Calculated properties

crystal & symmetry & theory & mean nearest-neighbour (NN) distance of iodine for a coordination number of 6 [angstrom] & mean nearest-neighbour (NN) distance of bromine for a coordination number of 6 [angstrom] \\
\hline
Cs$_6$Au$_2$I$_3$Br & C2 & HSE06 & 3.867 & 3.734 \\
K$_5$AuI$_3$Br & Cm & r2SCAN & 3.509 & 3.367 \\